Within r2SCAN+U+rVV10, rubidium silver vanadium bromide (RbAg₂VBr₆) (P1) is found to have an electron effective mass m* of 4.70 m₀. Within r2SCAN, B₂Mg₅O₁₀Sn (C2/m) is found to have an electron effective mass m* of 0.47 m₀. Bi2Cu2ZrO4Se2 (I4/mmm) was studied in r2SCAN, where its electron effective mass m* equals 0.23 m₀. barium lead oxide (Ba₂Pb₃O₈) (C2/m) was studied in r2SCAN, where its electron effective mass m* equals 0.43 m₀. Within r2SCAN+rVV10, C16H24Br2O8 (P-1) is found to have an electron effective mass m* of 7.80 m₀. Within r2SCAN+rVV10, C12H14AgN7O3 (C2/c) is found to have an electron effective mass m* of 17.00 m₀. Within r2SCAN+U, Cs2NaCoO4 (P21/m) is found to have an electron effective mass m* of 10.00 m₀. Within r2SCAN, AsHgO₃ (P3̄1m) is found to have an electron effective mass m* of 0.22 m₀. AgB₂O₄ (I4̄2d) was studied in r2SCAN, where its electron effective mass m* equals 12.00 m₀. Within r2SCAN+rVV10, Rb₂SSeZn (P2₁/m) is found to have an electron effective mass m* of 0.30 m₀. NaCa2MnBr8 (P2/m) was studied in r2SCAN+U+rVV10, where its electron effective mass m* equals 27.00 m₀. Within r2SCAN, YNbRh2Bi2 (Pmn21) is found to have an electron effective mass m* of 0.95 m₀. Rb2TlAsF6 (R3) was studied in r2SCAN, where its electron effective mass m* equals 0.89 m₀. Within r2SCAN, ErK₃O₆Sb₂ (P3̄m1) is found to have an electron effective mass m* of 0.77 m₀. Ti2CoIrSb2 (Pm) was studied in r2SCAN, where its electron effective mass m* equals 3.10 m₀. Within r2SCAN, Dion–Jacobson potassium calcium niobate (P2₁/m) is found to have an electron effective mass m* of 0.58 m₀.